crystal  system  theory  ZPE contribution to the overall reaction energy (reactants and products both separated) [eV]
α-cristobalite SiO<sub>2</sub>(101) at a single-silanol coverage of 4.9 groups/nm²  etch step (*NH)Si(CH3)3 + HF(g) → *NH2 + SiF(CH3)3(g) (HF breaking the last Si-N back bond), 1.63 nm² supercell  r2SCAN+rVV10  0.07